First-principles data

Formula; Case; Method; Remark; Surface relaxation of the metal-layer spacing d_1,2 compared with the bulk crystal (first layer outermost, mean of both surfaces) [%]; Surface relaxation of the metal-layer spacing d_2,3 compared with the bulk crystal (first layer outermost, mean of both surfaces) [%]
a free-standing (001) film of 6 cation layers cut from β (C2/m) Ga2O3; indexed on a 12.2 × 3.0 × 5.8 Å cell, 2×1 cell, with 1 × (O replaced by 2 Cl) on each face per 37 Å² cell; r2SCAN+rVV10; not checked against measurements; 7.6; 0.4